First-principles data

[LAK on r2SCAN geometries] amorphous In-Ga-O with In:Ga = 1:5, O atom (bonded to 3 Ga at 1.82 to 2.02 Å), melt-quench model no. 8, without defects (remark: such values missed their lab check; a learned potential made the glass): quadrupole coupling C_Q of ¹⁷O = 3.00 MHz